Computed values

| Compound | System | Theory | Remark | Result |
|---|---|---|---|---|
| H-covered Si(001)-2×1 | reaction GeH4(g) + H* → GeH3* + H2(g) (exchange with a surface group; the molecule's Ge atom gives one of its own H atoms to the leaving group, and takes the surface's) at a surface Ge atom next to Ge, 2.36 nm² surface cell | r2SCAN+rVV10 | not checked against measurements; a lower path may exist | E$_a$ from the adsorbed state 2.08 eV; E$_{TS}$ relative to separated reactants 1.90 eV; backward barrier from the adsorbed products 2.34 eV; overall energy barrier including desorption (largest rise from any state to a later one) 2.08 eV |
| clean TiN(100) | reaction [C2H3O2]* + MoO2Br2 → Br* + [C2H3O2]MoO2Br* at a full inhibitor layer of acetic acid (bound by AcOH → C2H3O2* + ½ H2; 5.6 per nm²), 1.78 nm² supercell | r2SCAN+rVV10 | not checked against measurements; from a constrained structure, not a true saddle; the adsorbed precursor is ionized, so this holds only at about one per cell; the constraint may raise the top | activation barrier relative to the adsorbed state 1.24 eV |
| hydroxylated monoclinic HfO$_2$($\bar{1}$11) slab with a terminal OH density of 2.3 nm⁻² and a bridging OH density of 2.3 nm⁻² | reaction O-H* + Hf(NMe2)4 → O-Hf(NMe2)3* + HNMe2 (Hf(NMe2)4 = tetrakis(dimethylamido)hafnium), 1.31 nm² supercell | HSE06-D3(BJ)//r2SCAN+rVV10 | r2SCAN+rVV10 missed its lab check on barriers | activation barrier relative to the adsorbed state 0.27 eV; E$_{TS}$ relative to the separated reactants -2.88 eV |
| H-terminated Si(111) with one H per top-layer Si atom | etch step (*Si)SiCl3 + HF(g) + H2O(g) → *SiH + H2O(g) + SiCl3F(g) (HF breaking the last Si-Si back bond, with H2O as the proton's relay), 1.15 nm² surface cell | rev-vdW-DF2//r2SCAN+rVV10 | r2SCAN+rVV10 missed its lab check on barriers; a higher saddle may lie on the way; the saddle covers only a later part of the step | E$_a$ from the adsorbed state 1.87 eV; transition state energy with respect to the separated reactants 1.15 eV |
| methyl-terminated amorphous SiO$_2$ with residual OH (2.8 Si-CH$_3$ and 1.4 OH per nm²), a model of SiOCH | reaction OH* + BuSH → SBu* + H2O (BuSH = butanethiol), 1.45 nm² supercell | ωB97M-V//r2SCAN+rVV10 | r2SCAN+rVV10 missed its lab check on barriers; one patch of a glass that a learned potential made; the slab may have a lower form | activation barrier relative to the adsorbed state 1.82 eV; E$_{TS}$ relative to the separated reactants 1.05 eV |
| Ge(001)-(2×1):H at an in-plane strain of +1.5% | reaction H* + H* → H2(g) (recombinative desorption) at the two atoms of one dimer (Ge-H and Ge-H), 2.64 nm² surface cell | rev-vdW-DF2//r2SCAN+rVV10 | r2SCAN+rVV10 missed its lab check on barriers | activation barrier 1.78 eV; backward barrier from the adsorbed products 0.86 eV |
| OH-passivated 4H-SiC(0001) (one Si–OH bond per topmost Si) | reaction OH* + BuSH → SBu* + H2O (BuSH = butanethiol), 0.98 nm² supercell | HSE06-D3(BJ)//r2SCAN+rVV10 | r2SCAN+rVV10 missed its lab check on barriers; a higher saddle may lie on the way; on the hexagonally stacked one of this polytype's two terraces | activation barrier relative to the adsorbed state 3.09 eV; E$_{TS}$ relative to the separated reactants 2.55 eV |
| amorphous Si$_3$N$_4$ surface with 4.3 NH$_2$ nm⁻² and 4.3 NH nm⁻² | reaction N-H* + Ti(NMe2)4 → N-Ti(NMe2)3* + HNMe2 (Ti(NMe2)4 = tetrakis(dimethylamido)titanium), 1.16 nm² supercell | r2SCAN+rVV10 | this method missed its lab check on barriers; its edge-sharing tetrahedra may be unusually reactive; one patch of a glass that a learned potential made; the slab has a lower form | activation barrier relative to the adsorbed state 0.51 eV; E$_{TS}$ relative to the separated reactants -0.40 eV |
| OH-covered Cu$_2$O(100) (5.6 bridging OH per nm²), a model for native Cu oxide | reaction O-H* + Ru(chd)(CO)3 → O-Ru(CO)3(chd·H)* (Ru(chd)(CO)3 = tricarbonyl(1,3-cyclohexadiene)ruthenium), 1.43 nm² supercell | optB88-vdW//r2SCAN+rVV10 | r2SCAN+rVV10 missed its lab check on barriers; a lower path may exist | activation barrier relative to the adsorbed state 1.46 eV; E$_{TS}$ relative to the separated reactants 0.66 eV |
| hydroxylated α-Al2O3(0001), with 15.3 bridging OH per nm² | reaction O-H* + AlMe3 → O-AlMe2* + CH4 (first ligand exchange), 1.37 nm² cell | HSE06-D3(BJ)//r2SCAN+rVV10 | r2SCAN+rVV10 missed its lab check on barriers | E$_a$ from the adsorbed state 0.86 eV; E$_{TS}$ relative to separated reactants -0.92 eV; backward barrier from the adsorbed products 1.93 eV |
| hydrogenated amorphous silicon carbide (a-SiC:H, 42 at.% H, Si$_{40}$C$_{44}$H$_{60}$ cell) | reaction Si-CH3 + H2O → Si-OH + CH4 of one molecule with one Si-CH3 bond, for the bond with the lowest-lying transition state identified | PBE0-D3(BJ) on r2SCAN+rVV10 geometries | barely checked against measurements; the glass is a bond-switching model; probably about 0.2 eV too low, to judge by coupled cluster on molecules | energy barrier relative to the most stable pre-reaction complex at the bond 1.89 eV |
| clean W(110) surface | reaction Mo(PhEt)2 → C16H19Mo* + H* (by C-H scission; Mo(PhEt)2 = bis(ethylbenzene)molybdenum) at a full inhibitor layer of bis(dimethylamino)dimethylsilane (bound by SiMe2(NMe2)2 → SiC4H12N* + C2H6N*; 1.3 per nm²), less one molecule per cell,, 1.48 nm² supercell | optB88-vdW//r2SCAN+rVV10 | not checked against measurements; crowded by its periodic images | activation barrier relative to the adsorbed state 0.87 eV |
| hydroxylated monoclinic ZrO2(-111), with 4.5 bridging OH per nm² | reaction O-H* + HfCp(OMe)3 → O-Hf(OMe)3* + CpH (HfCp(OMe)3 = (cyclopentadienyl)trimethoxohafnium), 1.33 nm² cell | HSE06-D3(BJ)//r2SCAN+rVV10 | r2SCAN+rVV10 missed its lab check on barriers; includes a rearrangement of the surface | activation barrier relative to the adsorbed state 0.83 eV |